First-principles data

According to HSE06 ΔSCF on r2SCAN geometries, a Zn atom (neighbours O at 1.80, 1.88 and 1.98 Å; nearest metal Zn at 2.71 Å; 2.51 Å from the defect) at an O vacancy (charge +2; the missing O was bonded to 2 Ga and 2 Zn; nearest metals Ga at 1.8 Å, Ga at 2.4 Å, Zn at 2.5 Å, Zn at 2.8 Å and Zn at 2.8 Å) in non-crystalline Ga-Zn oxide of metal composition Ga:Zn = 1:1 (remark: not checked against measurements; a learned potential made the glass; includes a lasting rearrangement of the glass; without the cell's charged background, about 0.2 eV higher per unit of positive charge) has a Zn 2p BE shift vs. mean Zn BE of the defect-free film of 0.46 eV.

At the r2SCAN ΔSCF level, a Zn atom (neighbours O at 1.94, 1.95, 1.95 and 2.26 Å; nearest metal Zn at 3.15 Å; 2.22 Å from the defect) at an O vacancy (charge +2; the missing O was bonded to 2 Ga and 1 Zn; nearest metals Ga at 2.1 Å, Zn at 2.2 Å, Ga at 2.6 Å, Zn at 3.0 Å and In at 3.2 Å) in InGaZnO4 in the amorphous state (remark: not checked against measurements; a learned potential made the glass; without the cell's charged background, about 0.2 eV higher per unit of positive charge) shows a Zn 2p BE shift vs. mean Zn BE of the defect-free film of 0.01 eV.

According to LAK ΔSCF on r2SCAN geometries, a Zn atom (with a share of the trapped electrons; neighbours O at 1.94, 2.02 and 2.17 Å; nearest metal In at 2.63 Å; 2.33 Å from the defect) at interstitial H (charge -1; as a hydroxyl; nearest metals Zn at 2.3 Å, Zn at 2.4 Å, In at 2.5 Å, Zn at 2.8 Å and Zn at 3.1 Å) in a-InGaZnO (In:Ga:Zn = 1:1:2) (remark: not checked against measurements; a learned potential made the glass; metals trap two of the electrons, and in HSE06 such forms are almost never as stable as charge +1; without the cell's charged background, about 0.2 eV higher per unit of positive charge) has a Zn 2p BE shift vs. mean Zn BE of the defect-free film of 0.02 eV.

According to LAK ΔSCF on r2SCAN geometries, a Zn atom (with a share of the trapped electrons; neighbours O at 1.92, 2.01 and 2.16 Å; nearest metal Ga at 2.39 Å; 2.51 Å from the defect) at interstitial H (charge -1; as a hydroxyl; nearest metals Ga at 2.4 Å, Zn at 2.5 Å, Zn at 2.5 Å, Zn at 2.6 Å and Zn at 3.0 Å) in non-crystalline Ga-Zn oxide of metal composition Ga:Zn = 1:5 (remark: not checked against measurements; a learned potential made the glass; it may ionize in a larger cell; metals trap two of the electrons, and in HSE06 such forms are almost never as stable as charge +1; includes a lasting rearrangement of the glass; without the cell's charged background, about 0.2 eV higher per unit of positive charge) has a Zn 2p BE shift vs. mean Zn BE of the defect-free film of -0.24 eV.

According to LAK ΔSCF on r2SCAN geometries, a Zn atom (neighbours O at 2.02, 2.06, 2.06, 2.11 and 2.12 Å; nearest metal Zn at 2.81 Å) in a-InGaZnO (In:Ga:Zn = 5:1:6) (pristine, quenched model 3) (remark: not checked against measurements; a learned potential made the glass) has a Zn 2p BE shift vs. mean Zn BE of the defect-free film of -0.12 eV.

According to HSE06 ΔSCF on r2SCAN geometries, a Zn atom (neighbours O at 1.93, 1.98 and 2.00 Å; H at 1.69 Å; nearest metal Zn at 2.79 Å; 1.69 Å from the defect) at an O vacancy holding two H (charge +2; as one H on metal and a hydroxyl; the missing O was bonded to 1 In and 3 Zn; nearest metals Zn at 1.9 Å, Zn at 1.9 Å, In at 2.4 Å, Zn at 2.5 Å and Zn at 3.0 Å) in non-crystalline In-Zn oxide of metal composition In:Zn = 1:3 (remark: not checked against measurements; a learned potential made the glass; without the cell's charged background, about 0.2 eV higher per unit of positive charge) has a Zn 2p BE shift vs. mean Zn BE of the defect-free film of 0.93 eV.

At the HSE06 ΔSCF on r2SCAN geometries level, a Zn atom (neighbours O at 1.90, 2.00, 2.02 and 2.05 Å; nearest metal Zn at 2.91 Å; 2.43 Å from the defect) at interstitial H (charge +1; as a hydroxyl; nearest metals Zn at 2.3 Å, Zn at 2.4 Å, Zn at 2.8 Å, In at 2.9 Å and Zn at 2.9 Å) in a-InGaZnO (In:Ga:Zn = 4:2:3) (remark: not checked against measurements; a learned potential made the glass; without the cell's charged background, about 0.2 eV higher per unit of positive charge) shows a Zn 2p BE shift vs. mean Zn BE of the defect-free film of 0.08 eV.

According to HSE06 ΔSCF on r2SCAN geometries, a Zn atom (neighbours O at 1.91, 2.03 and 2.13 Å; H at 1.63 Å; nearest metal Zn at 2.93 Å; 1.63 Å from the defect) at interstitial H (charge -1; as H on metal; nearest metals Zn at 1.6 Å, Zn at 2.0 Å, Zn at 2.5 Å, Zn at 2.7 Å and Zn at 3.1 Å) in a-InGaZnO (In:Ga:Zn = 1:1:4) (remark: not checked against measurements; a learned potential made the glass; usually not the lowest form at this charge; without the cell's charged background, about 0.2 eV higher per unit of positive charge) has a Zn 2p BE shift vs. mean Zn BE of the defect-free film of 0.02 eV.

At the r2SCAN ΔSCF level, the point defect Mg(Zn) in wurtzite ZnO (charge 0, atom: Zn with 4 O at 1.97 to 1.98 Å, 3.2 Å from the defect) (remark: such values missed their lab check, which had only other elements) shows a ΔE_B(Zn 2p) relative to the perfect crystal of 0.02 eV, a Zn 2p initial-state CLS vs. defect-free bulk of 0.01 eV and a ΔE_B(Zn 2p) due to final-state effects (vs. the pristine host) of 0.01 eV.

At the r2SCAN ΔSCF level, a Zn atom (with a share of the trapped electrons; neighbours O at 1.98, 2.06, 2.09 and 2.22 Å; nearest metal In at 2.55 Å; 2.3 Å from the defect) at an O vacancy holding one H (charge -1; as H on metal; the missing O was bonded to 2 In, 1 Ga and 1 Zn; nearest metals Ga at 2.0 Å, In at 2.2 Å, In at 2.2 Å, Zn at 2.3 Å and In at 3.4 Å) in amorphous In-Ga-Zn oxide (In:Ga:Zn = 5:1:3) (remark: not checked against measurements; a learned potential made the glass; it may ionize in a larger cell; metals trap two of the electrons, and in HSE06 such forms are almost never as stable as charge +1; without the cell's charged background, about 0.2 eV higher per unit of positive charge) shows a Zn 2p BE shift vs. mean Zn BE of the defect-free film of -0.40 eV.

According to HSE06 ΔSCF on r2SCAN geometries, a Zn atom (neighbours O at 1.85, 1.89 and 1.96 Å; nearest metal Zn at 2.98 Å; 2.19 Å from the defect) at an O vacancy (charge +2; the missing O was bonded to 1 In and 2 Zn; nearest metals Zn at 2.2 Å, In at 2.6 Å, Zn at 2.9 Å, Zn at 3.2 Å and In at 3.2 Å) in a-InGaZnO (In:Ga:Zn = 3:1:2) (remark: not checked against measurements; a learned potential made the glass; without the cell's charged background, about 0.2 eV higher per unit of positive charge) has a Zn 2p BE shift vs. mean Zn BE of the defect-free film of 0.85 eV.

According to r2SCAN ΔSCF, a Zn atom (neighbours O at 1.84, 1.91 and 1.95 Å; nearest metal Zn at 2.90 Å; 2.45 Å from the defect) at an O vacancy (charge +2; the missing O was bonded to 1 In, 1 Ga and 1 Zn; nearest metals Ga at 2.3 Å, Zn at 2.4 Å, In at 2.5 Å, Ga at 2.7 Å and Zn at 3.2 Å) in amorphous In-Ga-Zn oxide (In:Ga:Zn = 1:3:6) (remark: not checked against measurements; a learned potential made the glass; without the cell's charged background, about 0.2 eV higher per unit of positive charge) has a Zn 2p BE shift vs. mean Zn BE of the defect-free film of 0.71 eV.

According to LAK ΔSCF on r2SCAN geometries, a Zn atom (with a share of the trapped electrons; neighbours O at 1.96, 2.07 and 2.13 Å; nearest metal Zn at 2.36 Å; 4.11 Å from the defect) at interstitial H (charge -1; as a hydroxyl; nearest metals Zn at 2.4 Å, Ga at 2.4 Å, Zn at 2.4 Å, Zn at 2.7 Å and Zn at 2.7 Å) in non-crystalline Ga-Zn oxide of metal composition Ga:Zn = 1:2 (remark: not checked against measurements; a learned potential made the glass; metals trap two of the electrons, and in HSE06 such forms are almost never as stable as charge +1; without the cell's charged background, about 0.2 eV higher per unit of positive charge) has a Zn 2p BE shift vs. mean Zn BE of the defect-free film of -0.17 eV.

According to r2SCAN ΔSCF, a Zn atom (with a share of the trapped electrons; neighbours O at 1.99, 2.06 and 2.18 Å; nearest metal Zn at 2.65 Å; 3.79 Å from the defect) at interstitial H (charge -1; as a hydroxyl; nearest metals Zn at 2.4 Å, In at 2.4 Å, In at 2.8 Å, Zn at 3.0 Å and In at 3.0 Å) in amorphous In-Zn oxide (In:Zn = 1:2) (remark: not checked against measurements; a learned potential made the glass; it may ionize in a larger cell; metals trap two of the electrons, and in HSE06 such forms are almost never as stable as charge +1; without the cell's charged background, about 0.2 eV higher per unit of positive charge) has a Zn 2p BE shift vs. mean Zn BE of the defect-free film of 0.52 eV.